gas-phase dissociative ionization e⁻ + Pd(NH2)(acac) → Pd(acac)⁺ + NH2 + 2 e⁻, acac: acetylacetonato by r2SCAN-D4//ωB97X-D3(BJ) (remark: not checked against measurements) -> E_th (thermochemical, 0 K) 9.58 eV